Calculated properties

| Compound | Case | Functional | Remark | Total calcium spin population [electrons] | Total indium spin population [electrons] | Total oxygen spin population [electrons] |
|---|---|---|---|---|---|---|
| cubic indium oxide | indium-site calcium, charge 0, spin 1/2, on the In site with 6 O at a mean 2.18 Å, about C1 symmetry | r2SCAN on HSE06 geometries | a lower, rearranged state exists | 0.00 | -0.03 | 1.03 |